Simulation summary

## NaGdCl4 (P-1, no. 2)
r2SCAN results
ΔE_f: -2.4 eV per atom

## NdCu2Si2 (I4/mmm)
r2SCAN results
ΔE_f: -0.6 eV per atom

## Ba4Ga6O13 (Iba2, no. 45)
HSEsol results
ΔE_f: -2.3 eV per atom

## Er2Rh3Ge (R-3m, no. 166)
r2SCAN results
ΔE_f: -1.0 eV per atom

## cubic perovskite SrVO3
PBEsol results
ΔE_f: -2.9 eV per atom

## InGa3O6 (Cm, no. 8)
r2SCAN results
ΔE_f: -1.9 eV per atom

## delta-YH2 (Fm-3m)
r2SCAN+rVV10 results
ΔE_f: -0.8 eV per atom
experiment: formation enthalpy = -225 kJ/mol

## HfSe2Br2 (C2/m, no. 12)
HSE06+D3 results
ΔE_f: -1.2 eV per atom

## Sc4In2O9 (P-3c1, no. 165)
r2SCAN results
ΔE_f: -3.2 eV per atom

## Ta2Ni3Ga (P6_3/mmc, no. 194)
r2SCAN+rVV10 results
ΔE_f: -0.3 eV per atom

## PdSnSe2 (Pmn2_1, no. 31)
r2SCAN+rVV10 results
ΔE_f: -0.4 eV per atom

## NdAuSb2 (P4/nmm, no. 129)
r2SCAN+rVV10 results
ΔE_f: -0.8 eV per atom